First-principles data

With optB86b-vdW, we obtain for BiSbBr4Cl2 (C2) a V/N of 33.3 Å³/atom.
Calculations on tetragonal EuPd₂PtP (P4/nmm) with r2SCAN meta-GGA yield a V/N of 18.2 Å³/atom.
Calculations on As-doped AlN with VASP (PBE+U) yield a transition level referenced to the VBM of 0.8096 eV, an E_b (hole capture) of 0.123 eV, a peak temperature in deep level transient spectroscopy of 436 K and a radiative capture coefficient C_n of 3.68 10⁻¹³ cm³/s.
With r2SCAN meta-GGA, we obtain for orthorhombic TiNiPt₂ (Cmcm) a theoretical band gap of 0.00 eV.
Calculations on CuTi3PS4 (P2/m) with r2SCAN meta-GGA (remark: the magnetic order is undecided) yield a maximum on-site magnetic moment of 0.26 μB, a volume magnetization μ_0M of 0.02 T, a modulus of the electron spin polarization P(E_F) of 13 % and a magnetic energy difference ΔE = E_other − E_FM (lowest-energy other order) of 2 meV per magnetic atom.
Calculations on monoclinic Ge₅O₆F₈ (C2/m) with HSE06 hybrid DFT yield a theoretical band gap of 4.71 eV.
Calculations on tetrarooseveltite (BiAsO₄) with r2SCAN meta-GGA yield a ΔH_f of -1.42 eV per atom. In the lab, BiAsO4 (phase not stated) shows a formation enthalpy of -795.21 kJ/mol, or -1.3736 eV/atom (298.15 K).
With DFT-LDA, we obtain for tetragonal NaLi₄ (I4/mmm) a mass density of 0.77 g/cm^3 and a density of states at the Fermi level of 0.45 per eV per atom.
With HSE (33% exact exchange) with charged-cell correction, we obtain for ZnO (dopant: Li, doping density: 10^18/cm³, growth: 1300 °C at anion share 1) an acceptor ionisation energy of 0.499 eV.
With r2SCAN+rVV10, we obtain for CuAlSiTe4 (I-4) a ΔH_f of -0.24 eV per atom.
Calculations on monoclinic ZrSnSe₄ (P2/m) with optB86b-vdW yield a mass density of 5.62 g/cm^3, an energy relative to the most stable decomposition products of 88 meV/atom and a density of states at the Fermi level of 0.28 per eV per atom.
Calculations on zinc replacing lithium in rhombohedral LiMgH₃ (R3c) with the study of a defect in HSE06 (on r2SCAN's structures) yield a depth of the donor level below the conduction band minimum calculated with HSE06 of 1.10 eV, a HSE06 acceptor ionisation energy of the defect, measured from the top of the valence band of 4.04 eV and an ionisation energy of the defect's deepest level with respect to the nearer band edge (HSE06) of 1.10 eV.
Calculations on ZnS2 (Pa-3) with r2SCAN meta-GGA yield a ΔH_f of -0.51 eV per atom.
With HSE (33% exchange) defect energies with mass action, we obtain for ZnTe doped to 10^17.05 cm⁻³ with phosphorus, grown at 900 °C in 10^0 bar of hydrogen with the anion chemical potential a fraction 0.4 of the way from the anion-poor to the anion-rich limit, and subsequently annealed at 400 °C (remark: an upper limit) a log10 of the number of compensating elementary charges per cm³ of 12.
With PET-MAD, we obtain for the (210) surface of TiNiP (Pnma) a transition-state energy E_TS for dissociative adsorption of NH₃ (ML force field for both relaxation and energies) of -0.12 eV, a ΔE_ads of undissociated NH₃ (relaxed and computed with an ML potential) of -1.26 eV and a NH₃ dissociation final-state energy E_FS (adjacent fragments, ML potential energies and geometries) of -1.42 eV.
With r2SCAN+rVV10, we obtain for the (103) facet of tetragonal WGe₂ (I4/mmm) a surface energy γ of 2.06 J/m^2.